compound & space group & system & method & result \\
\hline
Ti2Rh & I4/mmm & - & PBEsol & bulk resistivity × MFP, basal plane 12.46 10⁻¹⁶ Ω m²; product of resistivity and electron mean free path along the c direction 20.43 10⁻¹⁶ Ω m² \\
TiRuPt & P63/mmc & - & PBEsol & bulk resistivity × MFP, basal plane 16.31 10⁻¹⁶ Ω m²; product of resistivity and electron mean free path along the c direction 9.552 10⁻¹⁶ Ω m²; VRH Poisson's ratio 0.368; polycrystalline longitudinal elastic wave velocity v_l 5.120 km/s; polycrystalline shear wave velocity 2.341 km/s; elastic Debye temperature θ_D 322.1 K \\
Zr2AlN & R3m & - & PBEsol & bulk resistivity × MFP, basal plane 14.95 10⁻¹⁶ Ω m²; product of resistivity and electron mean free path along the c direction 21.27 10⁻¹⁶ Ω m² \\
SrLa2 & I4/mmm & - & r²SCAN & bulk resistivity × MFP, basal plane 16.20 10⁻¹⁶ Ω m²; product of resistivity and electron mean free path along the c direction 36.48 10⁻¹⁶ Ω m² \\
TaPt2Ag & I4/mmm & on the lattice of HfPt2Ag & BEEF-vdW & bulk resistivity × MFP, basal plane 25.86 10⁻¹⁶ Ω m²; product of resistivity and electron mean free path along the c direction 21.84 10⁻¹⁶ Ω m² \\
ScNi2P2 & P-3m1 & - & PBEsol & bulk resistivity × MFP, basal plane 11.13 10⁻¹⁶ Ω m²; product of resistivity and electron mean free path along the c direction 11.12 10⁻¹⁶ Ω m²; VRH Poisson's ratio 0.322; polycrystalline longitudinal elastic wave velocity v_l 6.448 km/s; polycrystalline shear wave velocity 3.302 km/s; elastic Debye temperature θ_D 456.7 K \\
PtNiSi2 & P4mm & - & r²SCAN & bulk resistivity × MFP, basal plane 20.84 10⁻¹⁶ Ω m²; product of resistivity and electron mean free path along the c direction 13.89 10⁻¹⁶ Ω m² \\
Mo & R-3m & - & PBEsol & bulk resistivity × MFP, basal plane 4.529 10⁻¹⁶ Ω m²; product of resistivity and electron mean free path along the c direction 6.623 10⁻¹⁶ Ω m² \\